Calculated properties

We ran revPBE on TiSiO4 [No. 5] (remark: doubtful: it includes the strain energy of another functional's geometry) and found that its formation energy from the elements is -2.7 eV per atom.
We ran GGA-PBE on Pb3HfTi2O9 [P4mm] and found that its formation energy from the elements is -2.4 eV per atom.
When Ta2Mo2Ge3Si5 [No. 38] is calculated with AM05, the formation energy from the elements is -0.4 eV per atom.
We ran r²SCAN on Hg3Cd3SeTe5 [P3m1] and found that its formation energy from the elements is -0.4 eV per atom.
When intermetallic TiNbAl6 [No. 12] is calculated with rev-vdW-DF2, the formation energy from the elements is -0.4 eV per atom.
When intermetallic Nb3V3Mn2 [No. 160] is calculated with PET-OMat-S (machine-learned potential), the formation energy from the elements is 0.0 eV per atom.
We ran PBE+U on the silver manganese chromium fluoride AgMnCrF6 [No. 150] and found that its formation energy from the elements is -2.6 eV per atom.
When WC-type TaN is calculated with SevenNet-l3i5 (machine-learned potential), the formation energy from the elements is -1.2 eV per atom. In the lab, TaN (phase not stated) shows a formation enthalpy of -58.2 kcal/mol (298 K).
We ran PBE+D3(BJ) on the strontium tin telluride SrSnTe3 [No. 194] and found that its formation energy from the elements is -0.5 eV per atom.
We ran MACE-MPA-0 (machine-learned potential) on Rh2Bi [Fm-3m] and found that its formation energy from the elements is 0.1 eV per atom.
We ran WC on the tin oxide SnO2 [No. 180] (remark: doubtful: it includes the strain energy of another functional's geometry) and found that its formation energy from the elements is -1.3 eV per atom. In the lab, SnO2 (rutile, P42/mnm) shows a formation enthalpy of -138.8 kcal/mol, or -2.006 eV/atom.
We ran GGA-PBEsol on the hafnium niobium nitride HfNbN2 [No. 123] (remark: doubtful) and found that its formation energy from the elements is -1.5 eV per atom.